acid dissociation equilibrium C6H15NO3 ⇌ H⁺ + C6H14NO3⁻ in aqueous solution, ligand, in any protonation state: triethanolamine by ωB97M-V/C-PCM//B3LYP-D4 with no outer waters and a literature proton hydration energy (remark: the same calculation in ωB97M-V/SMD missed its lab check) => pKa at 25 °C 21.1
beta-Si3N4 in P63/m, C on Si's site, charge +1, Cs symmetry, local vibrational mode: the 2nd highest of 2 by r2SCAN => harmonic wavenumber 1199 cm-1, harmonic wavenumber (¹³C in place of ¹²C at the defect's C) 1172 cm-1
acac* + CH3CH2OH* → Hacac* + CH3CH2O* on Ru(0001), Hacac: acetylacetone (enol), acac: acetylacetonate by RPBE//rev-vdW-DF2 (remark: not checked against measurements) => reaction energy (each species adsorbed separately) -0.06 eV
near-interface N dangling bond with mixed back bonds (two Si, one Ga) for Si3N4 on polar-oriented Al0.25Ga0.75N, 1.1 Å into the amorphous Si3N4 from interface 1, the metal face, (0001), of Al0.25Ga0.75N against Si3N4 by TASK (remark: one site in one model; the same calculation in HSE06 missed its lab check) => transition level above valence band of Al0.25Ga0.75N (0/-1) 1.32 eV
a-InGaZnO4 (cooling rate 3 K/ps), In atom (with a share of the trapped electrons; neighbours O at 2.14, 2.18 and 2.29 Å; nearest metal In at 2.84 Å; 3.81 Å from the defect) at an O vacancy holding one H (charge -1; as H on metal; the missing O was bonded to 1 In, 1 Ga and 2 Zn; nearest metals Zn at 1.6 Å, Zn at 1.9 Å, Ga at 2.2 Å, In at 2.6 Å and Ga at 3.0 Å) by LAK ΔSCF on r2SCAN geometries (remark: not checked against measurements; a learned potential made the glass; metals trap two of the electrons, and in HSE06 such forms are almost never as stable as charge +1; without the cell's charged background, about 0.2 eV higher per unit of positive charge) => core-level In 3d binding-energy shift (relative to its element's mean in the defect-free film) -0.29 eV
Nb in place of one Si atom in the top plane of the Co/Si-terminated CoSi(100) surface by rev-vdW-DF2 (remark: this method missed its lab check on pure metals; the clean slab may be magnetic) => substitution energy (Nb taken from solid Nb, Si returned to solid Si) 1.01 eV
gas-phase reaction Al(CH2CHCH2)I2 → Al(CH2CHCH2)I + I by CCSD(T)//PBE0-D3(BJ) (remark: not checked against measurements) => reaction enthalpy at 298 K 328.3 kJ/mol
gas-phase ion-pair formation e⁻ + ZrMe4 → ZrMe3⁺ + CH3⁻ + e⁻ by PBE0-D3(BJ)//ωB97X-D3(BJ) (remark: not checked against measurements) => thermochemical threshold energy at 0 K 9.46 eV
amorphous HfO2 with 6.7 OH per nm², (cyclopentadienyl)trimethoxohafnium adsorbed on a full inhibitor layer of bis(dimethylamino)dimethylsilane (bound by SiMe2(NMe2)2 + H* → SiC4H12N* + C2H7N; 1.7 per nm²), less one molecule per cell,, 1.19 nm² cell by transition-state theory on optB88-vdW//r2SCAN+rVV10 (remark: not checked against measurements; one patch of a glass that a learned potential made; with estimated vibrations) => Arrhenius activation energy of molecular desorption (250 °C) 1.94 eV, log10 of the rate constant of molecular desorption in s⁻¹ (150 °C) 1.0, log10 of the rate constant of molecular desorption in s⁻¹ (250 °C) 5.5, log10 of the rate constant of molecular desorption in s⁻¹ (350 °C) 8.5
CsCl-type RuSi(110) slab with one In-for-Si substitution 4.2 Å below its Ru/Si-terminated surface by r2SCAN+rVV10 on rescaled rev-vdW-DF2 geometries (remark: the same calculation in rev-vdW-DF2 missed its lab check on pure metals) => substitution energy (In taken from gaseous InH3 minus 3/2 H2, Si returned to solid Si) 0.11 eV
the asymmetric 33.3° tilt grain boundary about [111], (-1 7 -6)/(-2 3 -1) in fcc Rh by r2SCAN => radius of the largest interstitial hole, to the nearest nucleus 2.18 Å
amorphous HfOF2, reaction HfBr* + F* + SiBr4(g) → HfBr2* + SiFBr3(g) at a top Hf atom (originally bonded to 6 F), 1.39 nm² slab cell by r2SCAN+rVV10 (remark: not checked against measurements; one site of one small amorphous model) => reaction energy of the ligand's uptake -0.46 eV